Simulation summary

Li3Ru17 (P-6m2)
functional: r²SCAN
net moment: 0.00 μB/atom

Ca3MnN3 (P6_3/m), compare: structure
functional: RPBE against the same structure relaxed again
energy in RPBE above the lower structure in its try's report: 13 meV per atom